Task: estimate the r2SCAN result for orthorhombic InO4V (Pban, #50).
Answer: magnetization M 0.00 μ_B/atom

Q: What does r2SCAN give for tetragonal BeO (I41md, #109)?
A: The magnetization M is 0.00 μ_B/atom.